Experimentally, CaFeSi2O6 (C2/c) has a refractive index of 1.73 (hedenbergite (clinopyroxene), at 589 nm, anisotropic crystal) and a size of the birefringence of 0.025 (hedenbergite, single crystal, at 589 nm, natural mineral, gamma minus alpha). r²SCAN+U and HSE06 gives CaFeSi2O6 (space group C2/c) an electronic part of the relative permittivity (εel) of 3.00, a lattice contribution to the permittivity ε_latt of 6.07, an index of refraction of 1.73, a Δn of 0.029, a normal-incidence reflectance below the band gap of 0.072 and an electronic dipole polarizability of 10.8 Å³ per formula unit.

r²SCAN and r²SCAN+rVV10 predicts that orthorhombic TlCuThSe₃ (space group Cmcm) has an electronic part of the relative permittivity (εel) of 7.75, a lattice contribution to the permittivity ε_latt of 10.9, an index of refraction of 2.78, a Δn of 0.263, a normal-incidence reflectance below the band gap of 0.222 and an electronic dipole polarizability of 26.7 Å³ per formula unit.